r2SCAN+DMFT at 600 K with a fixed double counting, paramagnetic gives NdNi4Al6 (space group P-6m2, no. 187) (remark: 4f levels left out; 4f moments left out) a paramagnet's gap by DMFT of 0.0 eV, a mass enhancement by DMFT of 1.10, an electronic heat capacity coefficient γ by DMFT, per formula unit of 13.1 mJ/(mol K²), a largest instantaneous local moment along one axis by DMFT of 0.94 μB and a paramagnet's largest lasting local moment along one axis by DMFT of 0.04 μB.
r²SCAN predicts that 2H-cuprous chromite has a density of 5.66 g/cm³, an energy above competing phases of -46 meV/atom and a cohesive energy of 5.03 eV/atom.
r²SCAN predicts that Fe2Ni7 (space group P-31m) has a largest atomic moment of 2.99 μB, a magnetisation of 1.28 T, a size of the spin polarisation at Fermi level of 65 % and a lead of parallel spins over the best other order of 34 meV per magnetic atom.
r2SCANh predicts that barium zinc oxysulfide (space group Cmcm, no. 63) has a net moment of 0.0 μB/atom.